formula; symmetry; case; method; remark; result
Mn2Fe5Co; R3m, No. 160; -; DFT (LDA); -; density of states within about 0.4 eV of the Fermi level 1.583 states/eV per atom
HfTiSe3Te; P2_1/m, No. 11; Sb incorporated on the Ti sublattice (SbTi), substituted fraction x = 1/4; TASK; doubtful: the average over energy may be far from the value at the Fermi level itself, and can even change the other way; density of states within about 0.4 eV of the Fermi level 0.159 states/eV per atom
NbAuAl2; P4/mmm, No. 123; neutral vacant Al site (VAl), 32-atom supercell; hybrid DFT (HSE06); -; density of states within about 0.4 eV of the Fermi level 0.314 states/eV per atom
FeB-type TiSi; Pnma; Ag substituting for Si, 1 in 16; MGGAC; -; density of states within about 0.4 eV of the Fermi level 0.469 states/eV per atom
Co3CuAl4; P4/mmm, No. 123; neutral vacant Al site (VAl) (13-fold site), 32-atom supercell; DFT (r2SCAN); -; density of states within about 0.4 eV of the Fermi level 0.364 states/eV per atom
Rh3Bi2S2; I2_13, No. 199; P incorporated on the S sublattice (PS), substituted fraction x = 1/8; optB88-vdW; -; density of states within about 0.4 eV of the Fermi level 0.516 states/eV per atom
AgIn2; Fm-3m, No. 225; neutral interstitial N atom (N_i), 24-atom supercell; optB88-vdW; -; density of states within about 0.4 eV of the Fermi level 0.388 states/eV per atom
Hf2Ni2Sn(1 0 0) slab; P4_2/mnm, No. 136; 7.0 Å slab; HISS; -; density of states within about 0.4 eV of the Fermi level 0.474 states/eV per atom
Mo5RuAgAl; Pmm2, No. 25; Sn incorporated on the Al sublattice (SnAl), substituted fraction x = 1/4; DFT-PBEsol; -; density of states within about 0.4 eV of the Fermi level 0.638 states/eV per atom
Nb3Mo3CuAl; R3, No. 146; -; DFT (r2SCAN); -; density of states within about 0.4 eV of the Fermi level 1.036 states/eV per atom
Ni2SiGe; P2_1, No. 4; -; DFT (r2SCAN); -; "density of states within about 0.4 eV of the Fermi level 0.383 states/eV per atom; energy of mixing from NiSi and NiGe in the P213 structure 24.33 meV/atom"
TiIr2In; P4/mmm, No. 123; neutral Ti-on-Ir antisite defect (TiIr), 32-atom supercell; HSE03; -; density of states within about 0.4 eV of the Fermi level 0.367 states/eV per atom
Ca2PtGe2; C2/m, No. 12; -; DFT-PBEsol; -; density of states within about 0.4 eV of the Fermi level 0.425 states/eV per atom
Nb3Cu; P4/nmm, No. 129; -; vdW-DF2; -; density of states within about 0.4 eV of the Fermi level 0.891 states/eV per atom
Y2Ni3InGe4; P-4m2, No. 115; -; r2SCAN+rVV10; -; density of states within about 0.4 eV of the Fermi level 0.354 states/eV per atom
MgZr3Ni8; Cm; neutral Ni vacancy (site 4 of 4), 36-atom cell; r2SCAN+rVV10; -; density of states within about 0.4 eV of the Fermi level 0.763 states/eV per atom
W2N3; P63/mmc; O substituting for N (3-fold site), 1 in 24; DFT (r2SCAN); -; density of states within about 0.4 eV of the Fermi level 0.328 states/eV per atom
VRhSb; F-43m, No. 216; neutral Sb-on-Rh antisite defect (Sb_Rh), 24-atom supercell; hybrid DFT (HSE06); -; "density of states within about 0.4 eV of the Fermi level 0.262 states/eV per atom; spin polarisation near the Fermi level 32.88 %; net spin moment of the cell 14.46 μB; largest spin moment on one atom 1.985 μB"
TiTaRu4Al2; P4/mmm, No. 123; -; DFT-PBEsol; -; density of states within about 0.4 eV of the Fermi level 0.622 states/eV per atom
TiSi3TaC5; P3m1, No. 156; W incorporated on the Ta sublattice (WTa), substituted fraction x = 1/4; DFT (r2SCAN); -; density of states within about 0.4 eV of the Fermi level 0.173 states/eV per atom
FeNiGe4; Cmmm, No. 65; -; optB88-vdW; -; "density of states within about 0.4 eV of the Fermi level 0.369 states/eV per atom; spin polarisation near the Fermi level 10.57 %; largest spin moment on one atom 0.857 μB"
Hf2Ge; I4/mcm, No. 140; -; WC+SOC; -; density of states within about 0.4 eV of the Fermi level 0.468 states/eV per atom
Ba2CaAu; P4/mmm, No. 123; neutral vacant Ca site (VCa), 32-atom supercell; DFT-PBEsol; -; density of states within about 0.4 eV of the Fermi level 1.049 states/eV per atom
MgLaNi2Ga2; P-3m1, No. 164; -; DFT-PBEsol; -; density of states within about 0.4 eV of the Fermi level 0.646 states/eV per atom
ScZrGa4; F-43m, No. 216; W incorporated on the Zr sublattice (WZr), substituted fraction x = 1/4; MS1; -; density of states within about 0.4 eV of the Fermi level 0.354 states/eV per atom
Nb6Si5; C2/c; neutral Si vacancy (next to 8 Nb and 2 Si), 44-atom cell; DFT (r2SCAN); -; density of states within about 0.4 eV of the Fermi level 0.512 states/eV per atom
In5Ga2Sn4; C2/m, No. 12; -; r2SCAN+D3(BJ)-ATM; -; density of states within about 0.4 eV of the Fermi level 0.441 states/eV per atom
Pt3Bi4Te2; P31m, No. 157; -; vdW-DF3-opt1; -; density of states within about 0.4 eV of the Fermi level 0.463 states/eV per atom
Sr2CaAl9; R-3m; -; HISS; -; density of states within about 0.4 eV of the Fermi level 0.325 states/eV per atom
MnFePtNi5; Pmmm, No. 47; Mo incorporated on the Mn sublattice (MoMn), substituted fraction x = 1/4; DFT-PBEsol; -; "density of states within about 0.4 eV of the Fermi level 0.894 states/eV per atom; spin polarisation near the Fermi level -19.99 %; net spin moment of the cell 33.2 μB; largest spin moment on one atom 3.385 μB"
rutile vanadium(IV) oxide; -; Mo incorporated on the vanadium sublattice (Mo_V), substituted fraction x = 1/8; DFT-PBEsol; -; "density of states within about 0.4 eV of the Fermi level 0.550 states/eV per atom; spin polarisation near the Fermi level 51.78 %; net spin moment of the cell 8.256 μB; largest spin moment on one atom 0.958 μB"
NbRh5Si; P4/mmm, No. 123; neutral vacant Si site (VSi), 28-atom supercell; WC; -; density of states within about 0.4 eV of the Fermi level 0.906 states/eV per atom